Simulation summary

DFT-r2SCAN predicts that Sr3Mg2Ag7 (R-3m) has an unscreened free-electron (Drude) plasma energy of 4.31 eV, a lowest bare plasma energy over all polarisations of 3.85 eV, a first (lowest) plasmon energy of 8.31 eV, a plasmonic figure of merit −ε′/ε″ at 633 nm of 2.2, a solar-weighted absorptance of an optically thick sample of 19 % and a visible transmittance T$_{vis}$ at a film thickness of 10 nm of 48 %.
DFT-r2SCAN predicts that tetragonal Zr$_{2}$PdIn (P4/mmm, no. 123) has an unscreened free-electron (Drude) plasma energy of 4.50 eV, a first (lowest) plasmon energy of 12.98 eV, a plasmonic figure of merit −ε′/ε″ at 633 nm of 0.08, a solar-weighted absorptance of an optically thick sample of 43 %, a visible transmittance T$_{vis}$ at a film thickness of 10 nm of 30 % and a spectral width of the indefinite-permittivity range of 0.00 eV.
DFT-r2SCAN predicts that rhombohedral Au$_{3}$Bi (R$\bar{3}$m, no. 166) has an unscreened free-electron (Drude) plasma energy of 3.64 eV, a lowest bare plasma energy over all polarisations of 3.48 eV, a first (lowest) plasmon energy of 10.75 eV, a plasmonic figure of merit −ε′/ε″ at 633 nm of 0.13, a solar-weighted absorptance of an optically thick sample of 39 % and a visible transmittance T$_{vis}$ at a film thickness of 10 nm of 18 %.
DFT-r2SCAN predicts that cubic Sr$_{2}$MgSbO$_{6}$ (Fm$\bar{3}$m, no. 225) has an unscreened free-electron (Drude) plasma energy of 1.93 eV, a first (lowest) plasmon energy of 1.25 eV, a width of the transparent window on the high-energy side of the plasmon of 0.00 eV, a solar-weighted absorptance of an optically thick sample of 80 %, a visible transmittance T$_{vis}$ at a film thickness of 10 nm of 99 % and an interband ε$_{2}$ averaged over 800–2500 nm of 2.9.
DFT-r2SCAN predicts that hexagonal Ti$_{2}$PdP$_{2}$ (P6$_{3}$/mmc, no. 194) has an unscreened free-electron (Drude) plasma energy of 2.38 eV, a first (lowest) plasmon energy of 18.79 eV, a solar-weighted absorptance of an optically thick sample of 45 %, a visible transmittance T$_{vis}$ at a film thickness of 10 nm of 27 %, a spectral width of the indefinite-permittivity range of 0.00 eV and an interband ε$_{2}$ averaged over 800–2500 nm of 38.
DFT-r2SCAN predicts that orthorhombic CaMg$_{5}$Rh$_{2}$ (Immm, no. 71) has an unscreened free-electron (Drude) plasma energy of 4.54 eV, a lowest bare plasma energy over all polarisations of 4.35 eV, a first (lowest) plasmon energy of 9.79 eV, a plasmonic figure of merit −ε′/ε″ at 633 nm of 0.91, a solar-weighted absorptance of an optically thick sample of 31 % and a visible transmittance T$_{vis}$ at a film thickness of 10 nm of 37 %.
DFT-r2SCAN predicts that tetragonal Fe$_{4}$Pt (I4/m, no. 87) has an unscreened free-electron (Drude) plasma energy of 5.87 eV, a lowest bare plasma energy over all polarisations of 5.57 eV, a plasmonic figure of merit −ε′/ε″ at 633 nm of 0.38, a solar-weighted absorptance of an optically thick sample of 35 %, a visible transmittance T$_{vis}$ at a film thickness of 10 nm of 25 % and an interband ε$_{2}$ averaged over 800–2500 nm of 40.
DFT-r2SCAN predicts that monoclinic Zn$_{2}$Ga$_{7}$Al$_{2}$ (C2/m, no. 12) has an unscreened free-electron (Drude) plasma energy of 7.44 eV, a lowest bare plasma energy over all polarisations of 6.37 eV, a first (lowest) plasmon energy of 13.68 eV, a plasmonic figure of merit −ε′/ε″ at 633 nm of 1.5, a solar-weighted absorptance of an optically thick sample of 14 % and a visible transmittance T$_{vis}$ at a film thickness of 10 nm of 9 %.